Computed values

Crystal  Space group  Method  Formation enthalpy [eV atom⁻¹]
MgHgZn2Se4  P3m1  MACE-MPA-0+D3(BJ) (machine-learned potential)  -0.68